Calculated properties

ScZn4Ga2 [Cmmm]
functional: DFT (r2SCAN)
average volume of scandium atoms by Bader partitioning: 12.9 Å³
average volume of zinc atoms by Bader partitioning: 15.0 Å³
average volume of gallium atoms by Bader partitioning: 19.8 Å³

La2Ni5Ir5 [No. 47]
functional: DFT (r2SCAN)
average volume of lanthanum atoms by Bader partitioning: 18.9 Å³
average volume of nickel atoms by Bader partitioning: 11.6 Å³
average volume of iridium atoms by Bader partitioning: 18.7 Å³